Simulation summary

crystal, space group, case, theory, remark, result
Ru5Si4Ti, P4/mmm, -, HSEsol, -, V/N 12.4 Å³ per atom
half-Heusler AsLiZn, F-43m, +2% uniaxial strain along [110], r²SCAN, -, V/N 17.4 Å³ per atom
NaTe2Tl, R-3m, -, PBEsol, -, enthalpy of formation -0.30 eV atom⁻¹
SrIn4Bi2, C2/m, on the lattice of BaIn4Bi2, PBEsol, -, density of electronic states g(E) within roughly 0.2 eV on either side of the Fermi level 0.544 states/eV per atom
AgClSeSr, P4/nmm, -, LDA, doubtful: it includes the strain energy of another functional's geometry, enthalpy of formation -1.49 eV atom⁻¹
AgAu2ISe3Te, Cm, +3% uniaxial strain along [001], r²SCAN, -, calculated minimum direct band gap 0.985 eV
MgPbSe2, Pmn21, -, PET-OMAD-S (machine-learned potential), without LO-TO splitting, highest optical phonon frequency at Γ 289 1/cm
Nb2O6Pb, C2/m, -, MACE-MPA-0 (machine-learned potential), without LO-TO splitting, highest optical phonon frequency at Γ 795 1/cm